Calculated properties

formula	symmetry	system	theory	remark	result
La2CuFeO6	P21/c, No. 14	element: Cu	PBEsol+U+V	-	average linear-response Hubbard U 9.27 eV; average intersite interaction V with the ligands from linear-response theory 1.09 eV; d character of the VBM (PBEsol+U+V) 13 %
CoMoCl6	C2, No. 5	-	r2SCAN+U	the magnetic order is undecided	max. atomic moment 2.65 μ_B; saturation magnetisation μ_0M_s 0.00 T; energy change from FM to the most stable non-FM ordering -11 meV per magnetic atom
Ba2MoO4	Immm, No. 71	-	r2SCAN+U	-	formation energy -2.72 eV per atom
Ba6V2W2O17	R3m, No. 160	-	r2SCAN meta-GGA	-	mass per unit volume 6.34 g/cm^3; E_hull (compound itself excluded from the hull) 55 meV per atom; cohesion energy 6.13 eV per atom